DFT results

Compound & Symmetry & Theory & Result \\
\hline
LaMnNi2 & P2/c & r2SCAN meta-GGA & ρ$_{calc}$ 6.98 g/cm^3; energy above the lowest-energy combination of other phases 44 meV atom⁻¹; cohesive energy 4.35 eV atom⁻¹; DOS at the Fermi level 0.56 per eV per atom \\
orthorhombic BaCoPtO$_{4}$ & Pmmn & r2SCAN+U & magnetization M 0.00 μB per atom \\
MgCrRu2 & No. 225 & r2SCAN meta-GGA & ρ$_{calc}$ 8.66 g/cm^3; energy above the lowest-energy combination of other phases 182 meV atom⁻¹; cohesive energy 4.32 eV atom⁻¹; DOS at the Fermi level 0.35 per eV per atom \\
monoclinic ordered SrMg$_{1.5}$Zn$_{0.5}$P$_{2}$ & Pm & LAK & ρ$_{calc}$ 3.19 g/cm^3; energy above the lowest-energy combination of other phases 2 meV atom⁻¹ \\